Calculated properties

Q: What does PET-OMat-S (machine-learned potential) give for NpPt in Cmcm (+1% biaxial strain in the (001) plane)?
A: The lowest Γ-point phonon frequency excluding acoustic modes (imaginary reported as negative) is 50.49 1/cm.